bond-breaking step SiH(CH₃)₃* → Si(CH₃)₃* + hydrogen adatom on ruthenium (0001) with a preadsorbed CH₃ density of 5.9 nm⁻², slab cell with a surface area of 1.02 nm²
functional: r2SCAN+rVV10//rev-vdW-DF2
remark: the same calculation in rev-vdW-DF2 missed its lab check on clean surfaces' barriers; any barrier to entering the layer is left out
E_TS relative to the gas-phase reactant: -0.39 eV

elementary reaction Mo(C₆H₆)₂(ads) → Mo(cyclo[CCHCHCHCHCH])(C₆H₆)(ads) + H(ads) on Mo(321) bearing 6.6 pre-adsorbed CO per nm², slab cell with a surface area of 1.67 nm²
functional: optB88-vdW//rev-vdW-DF2
remark: the same calculation in rev-vdW-DF2 missed its lab check on clean surfaces' barriers
E_TS relative to the gas-phase reactant: -2.52 eV

cleavage of RuH₂(PF₃)₄* into RuH(PF₃)₄* + H* on a RuAl(100) slab terminated by Al and pre-covered by 4.3 C₂H₅ per nm², slab cell with a surface area of 1.61 nm²
functional: RPBE//rev-vdW-DF2
remark: the program warned about an electronic state
E_TS relative to the gas-phase reactant: 3.34 eV

(CH₃)₃CNH₂* → CH₃C(CH₂)(CH₃)NH₂* + H* on Rh(111) with 2.5 Me-amd per nm², 1.57 nm² cell, Me-amd: N,N'-dimethylacetamidinate
functional: rev-vdW-DF2
remark: this method missed its lab check on clean surfaces' barriers; any barrier to entering the layer is left out
E_TS relative to the gas-phase reactant: -0.35 eV

Si₂Cl₆* → SiCl₂SiCl₃* + Cl* on Ni/Si-terminated NiSi(111) with 1.9 Me-amd per nm², 1.54 nm² cell, Me-amd: N,N'-dimethylacetamidinate
functional: RPBE//rev-vdW-DF2
remark: the search may have missed a lower arrangement of the layer
E_TS relative to the gas-phase reactant: 1.49 eV

the reaction CoCp2* → Co(cyclo[CCHCHCHCH])(Cp)* + H* on Co/Si-terminated CoSi(100) precovered with 5.1 CH3 per nm², 1.56 nm² cell
functional: rev-vdW-DF2
remark: this method missed its lab check on clean surfaces' barriers; any barrier to entering the layer is left out
E_TS relative to the gas-phase reactant: -0.72 eV

bond-breaking step CH₃OH* → CH₂OH* + hydrogen adatom on iridium (111) with a preadsorbed PF₃ density of 2.9 nm⁻², slab cell with a surface area of 1.03 nm²
functional: rev-vdW-DF2
remark: this method missed its lab check on clean surfaces' barriers; any barrier to entering the layer is left out
E_TS relative to the gas-phase reactant: 0.00 eV

WO₂Cl₂(a) → WO₂Cl(a) + Cl(a) on Si-terminated t-WSi₂(112) predosed to a coverage of 12.9 O atoms/nm², slab cell with a surface area of 1.24 nm²
functional: RPBE//rev-vdW-DF2
remark: the surface itself rearranges; may include a further rebuilding of the surface; any barrier to entering the layer is left out
E_TS relative to the gas-phase reactant: 1.44 eV